DFT results

Ag2HgSnS2Se2 (space group Fmm2, #42) was studied in r2SCAN+D3(BJ) (remark: doubtful), where its median optical transition energy equals 3.313 eV.
SiC (space group P3m1) was studied in HSE06+BSE, where its median optical transition energy equals 7.247 eV.
Pb6S2SeTe3 (space group C2/m) (+0.75% biaxial strain in the (001) plane) was studied in DFT (PBEsol), where its median optical transition energy equals 2.149 eV, its strain energy per atom equals 0.695 meV/atom and its half-trace of the in-plane stress tensor (compression negative) equals 0.510 GPa.
Ga5H9 (space group I4mm, #107) (at 2 GPa) was studied in DFT (LDA), where its median optical transition energy equals 3.504 eV.
SrRu2S6 (space group P-31m, #162) was studied in DFT (r2SCAN), where its median optical transition energy equals 2.346 eV.
Within DFT (r2SCAN), ordered W0.75Mo0.25O3 (space group I4mm, #107) (+2.4% uniaxial strain along [100], other dimensions held) is found to have a median optical transition energy of 4.604 eV, a strain energy per atom of 12.41 meV/atom and a uniaxial stress (tension positive) of 11.90 GPa.
Within DFT (PBEsol), Cd4ZnS5 (space group I-4m2) (-1.6% biaxial strain in the (001) plane) is found to have a median optical transition energy of 5.656 eV, a strain energy per atom of 2.395 meV/atom and a half-trace of the in-plane stress tensor (compression negative) of -0.921 GPa.
Within DFT (PBEsol), wolframite InTaO4 (space group P2/c, #13) (+1% biaxial strain in the (010) plane) is found to have a median optical transition energy of 7.109 eV, a strain energy per atom of 1.939 meV/atom and a half-trace of the in-plane stress tensor (compression negative) of 2.805 GPa.